## MoWSSe3 [Cm, no. 8]
PBE+D3(BJ) results
remark: doubtful
mean electron effective mass: 0.56 electron masses

## NbTaAl2Ca4O12 [I4/mmm, no. 139]
GGA-PBE results
remark: doubtful
mean electron effective mass: 0.42 electron masses

## Ta2O5 [C2/m, no. 12]
LDA results
mean electron effective mass: 0.43 electron masses

## GeSi3O8 [C2, no. 5]
r²SCAN results
mean electron effective mass: 0.58 electron masses